First-principles data

## AsPbPd₅ (P4/mmm, no. 123), biaxially strained by -0.8% in the (001) plane
LDA results
remark: doubtful
density of states within about 0.2 eV of the Fermi level: 0.396 states/eV per atom
energy relative to the unstrained cell: 1.144 meV/atom

## C7H5Br2NO2 (P-1), at 1 GPa
HSE06+D3(BJ) results
remark: doubtful
electron effective mass: 4.60 electron masses